Within HSE06 hybrid DFT, a Si_Ga center (4-fold site) in orthorhombic Al₄Ga₃AgCa₂ [C222, no. 21] (sublattice concentration 1/9) is found to have a D(E) averaged from about 0.4 eV below to about 0.4 eV above EF of 0.214 states/eV per atom.
tetragonal HgCd₂PbSe₄ [I-42m, no. 121] was studied in r2SCAN meta-GGA, where its elastic modulus C33 equals 52.88 GPa, its elastic modulus C44 equals 2.56 GPa, its maximum phonon frequency at Γ (simulation cell) equals 172.2 cm^-1, its ΔE_mix vs. I-42m PbCd₃Se₄ and I-42m PbHg₃Se₄ equals 1.469 meV atom⁻¹, its Poisson's ratio (Voigt–Reuss–Hill average) equals 0.453 and its polycrystalline longitudinal sound velocity equals 2.884 km/s.
triclinic CrMnBa₂P₄O₁₄ [P1, no. 1] was studied in r2SCAN meta-GGA (remark: doubtful), where its CBM effective mass equals 2.63 m_0.
Within AM05, the (11-20) facet of rhombohedral BiY₂Te [R-3m, no. 166] (6.6 Å thin film) (remark: doubtful: it includes the strain energy of another functional's geometry) is found to have an E_surf of 0.9 J m⁻².